Computed values

r²SCAN gives Gd3B2N4 (space group Immm) a heat of formation of -1.6 eV atom⁻¹. r2SCAN+rVV10 gives NaRaF3 (space group R-3c) a heat of formation of -3.6 eV atom⁻¹. r²SCAN gives Ge3SeS2 (space group Pnma) a heat of formation of -0.2 eV atom⁻¹. r²SCAN gives Fe2Ge (space group Pbcm) a heat of formation of 0.1 eV atom⁻¹. r2SCAN+rVV10 predicts that Pt2SrNa (space group P-6m2) has a heat of formation of -0.4 eV atom⁻¹. r²SCAN gives TaLi7O6 (space group R3) a heat of formation of -2.4 eV atom⁻¹. rev-vdW-DF2 predicts that Ga2PSe (space group P-3m1) has a heat of formation of -0.5 eV atom⁻¹. r2SCAN+rVV10 predicts that SrMg5As4 (space group P-3m1) has a heat of formation of -1.0 eV atom⁻¹. r²SCAN predicts that ZrNiS2 (space group P3m1) has a heat of formation of -1.4 eV atom⁻¹. r²SCAN predicts that CsAcO2 (space group P63/mmc) has a heat of formation of -2.7 eV atom⁻¹. r²SCAN gives Al2ZnS4 (space group I-4) a heat of formation of -1.2 eV atom⁻¹. HSE06 gives TlRbH2S2 (space group Pm) a heat of formation of -0.6 eV atom⁻¹. r²SCAN predicts that ZrHg7 (space group Fm-3m) has a heat of formation of 0.0 eV atom⁻¹. r²SCAN predicts that Zn3NaRbO4 (space group Cm) has a heat of formation of -1.6 eV atom⁻¹. r2SCAN+rVV10 predicts that Sr3As12P2 (space group P21/c) has a heat of formation of -0.5 eV atom⁻¹. r2SCAN+rVV10 gives Hg2As3Br (space group C2/c) a heat of formation of -0.2 eV atom⁻¹. r2SCAN+rVV10 gives YCaLiN2 (space group P3m1) a heat of formation of -1.2 eV atom⁻¹. r²SCAN predicts that CaPd2Ga (space group Fm-3m) has a heat of formation of -0.6 eV atom⁻¹. r²SCAN gives LiRuP (space group P4/nmm) a heat of formation of -0.8 eV atom⁻¹. r²SCAN gives PdAu (space group P-6m2) a heat of formation of 0.0 eV atom⁻¹. PBEsol predicts that LiBa4Ta3O12 (space group R3m) has a heat of formation of -3.0 eV atom⁻¹. HSE06 gives HfO2 (space group Pca21) a heat of formation of -3.6 eV atom⁻¹. Experiment gives HfO2 (phase not stated) a formation enthalpy of -1113 kJ/mol (298 K). r²SCAN predicts that RbAlGeO4 (space group Pna21) has a heat of formation of -2.5 eV atom⁻¹. vdW-DF3-opt2 predicts that SnCaS2 (space group P4/mmm) has a heat of formation of -1.4 eV atom⁻¹. PBEsol gives BaPd2In2 (space group P4/nmm) a heat of formation of -0.6 eV atom⁻¹. r2SCAN+rVV10 predicts that CsCl4 (space group I41/amd) has a heat of formation of -0.9 eV atom⁻¹. r2SCAN+rVV10 predicts that SnBa3O5 (space group I4cm) has a heat of formation of -2.6 eV atom⁻¹. r²SCAN gives Mn3Ti3BP2 (space group P-62m) a heat of formation of -0.9 eV atom⁻¹. r²SCAN predicts that PdTa (space group P4/nmm) has a heat of formation of -0.4 eV atom⁻¹. optB86b-vdW predicts that (HF)2(NOF3) (space group Pm) has a heat of formation of -1.1 eV atom⁻¹. r2SCAN+D4 predicts that AsIO4 (space group C2/c) has a heat of formation of -0.8 eV atom⁻¹. r²SCAN predicts that Cd2B5O9At·H2O (space group P1) has a heat of formation of -2.0 eV atom⁻¹.